DFT-HSE06 run on 4H-SiC (P63mc), Re on Si's site, in its lowest form at each charge (remark: not checked against measurements) finished: relaxation volume (charge state +1, electron reservoir at the VBM) = 6.0 Å3, relaxation volume at charge +1, Fermi level at the bottom of the conduction band = 6.3 Å3, strain derivative of the defect formation energy, dE_f/dε, for biaxial tension in the (001) plane, q = +1, E_F at the VBM = -214 meV/%, formation energy change per unit tensile strain under [100] uniaxial stress, q = +1, E_F at the valence band maximum = -85 meV/%
PBE0-D3(BJ)//ωB97X-D3(BJ) run on post-reaction adduct of the vapor-phase protonolysis Ta(N(CH3)2)5 + HCOOH → Ta(N(CH3)2)4(HCOO) + HN(CH3)2, singlet state (remark: not checked against measurements) finished: enthalpy at 298 K with respect to the infinitely separated reactants = -132.4 kJ mol⁻¹